First-principles data

1. Sc3SbSe2 (#15): r²SCAN reflectance (450 nm) 32 %, reflectance (550 nm) 30 %, reflectance (633 nm) 27 %, reflectance (650 nm) 26 %
2. ScAu2Ga (#194): r²SCAN reflectance (450 nm) 50 %, reflectance (550 nm) 43 %, reflectance (633 nm) 45 %, reflectance (650 nm) 46 %
3. MgAg8Sn2 (#12): r²SCAN reflectance (450 nm) 73 %, reflectance (550 nm) 75 %, reflectance (633 nm) 75 %, reflectance (650 nm) 75 %
4. MoPdPt (Pmmm): r²SCAN reflectance (450 nm) 66 %, reflectance (550 nm) 62 %, reflectance (633 nm) 59 %, reflectance (650 nm) 60 %
5. Mn3Co2 (#166): r²SCAN reflectance (450 nm) 56 %, reflectance (550 nm) 55 %, reflectance (633 nm) 56 %, reflectance (650 nm) 57 %
6. Y2ZrCu (#123): r²SCAN reflectance (450 nm) 55 %, reflectance (550 nm) 56 %, reflectance (633 nm) 59 %, reflectance (650 nm) 59 %
7. Hf3Zr3CuSb2 (#189): r²SCAN reflectance (450 nm) 45 %, reflectance (550 nm) 52 %, reflectance (633 nm) 50 %, reflectance (650 nm) 50 %
8. Pd6Cu5Ge (Immm): r²SCAN reflectance (450 nm) 52 %, reflectance (550 nm) 59 %, reflectance (633 nm) 64 %, reflectance (650 nm) 65 %
9. Ni6RhPt (#123): r²SCAN reflectance (450 nm) 70 %, reflectance (550 nm) 70 %, reflectance (633 nm) 70 %, reflectance (650 nm) 70 %
10. CaLa2Si6 (#191): r²SCAN reflectance (450 nm) 49 %, reflectance (550 nm) 57 %, reflectance (633 nm) 64 %, reflectance (650 nm) 65 %
11. Cr2PdC (#160): r²SCAN reflectance (450 nm) 50 %, reflectance (550 nm) 51 %, reflectance (633 nm) 56 %, reflectance (650 nm) 58 %
12. MnPtZn2 (Fm-3m): r²SCAN reflectance (450 nm) 37 %, reflectance (550 nm) 48 %, reflectance (633 nm) 54 %, reflectance (650 nm) 55 %
13. CrSbSe2 (#166): r²SCAN reflectance (450 nm) 43 %, reflectance (550 nm) 47 %, reflectance (633 nm) 49 %, reflectance (650 nm) 48 %
14. YMg6Zn2 (#123): r²SCAN reflectance (450 nm) 83 %, reflectance (550 nm) 77 %, reflectance (633 nm) 76 %, reflectance (650 nm) 75 %
15. La2PtCuZn4 (#38): r²SCAN reflectance (450 nm) 56 %, reflectance (550 nm) 59 %, reflectance (633 nm) 58 %, reflectance (650 nm) 58 %
16. VP3 (#44): r²SCAN reflectance (450 nm) 52 %, reflectance (550 nm) 51 %, reflectance (633 nm) 48 %, reflectance (650 nm) 48 %